Simulation summary

The reaction O-H* + HfCl4 → O-HfCl3* + HCl at a full inhibitor layer of aniline (bound by aniline → C6H6N* + H*; 1.4 per nm²), less one molecule per cell, on dehydrated surface of amorphous SiO₂ bearing strained, exposed Si centers and 1.4 free OH groups per square nanometer (supercell area 1.45 nm², p_gas = 10 Pa) was studied in transition-state theory on ωB97M-V//r2SCAN+rVV10 (remark: not checked against measurements; one patch of a glass that a learned potential made; the slab has a lower form; with estimated vibrations), where its log10 of the rate constant of the reaction from the adsorbed state in s⁻¹ (250 °C) equals -0.1.
Within DD-r2SCAN, a defect pair of a missing O atom and a missing O atom in HfZrO₄ [Pc] (chemically ordered alloy, most stable configuration at every charge state) (remark: not checked against measurements) is found to have a relaxation volume (charge -2, Fermi level at the valence band top) of 0.3 Å³, a relaxation volume (charge -2, Fermi level at the conduction band bottom) of -4.0 Å³, a slope of the formation energy with tensile biaxial strain in the (001) plane (charge -2, Fermi level at the valence band top) of 44 meV/% and a slope of the formation energy with tensile strain under uniaxial stress along [100] (charge -2, Fermi level at the valence band top) of 95 meV/%.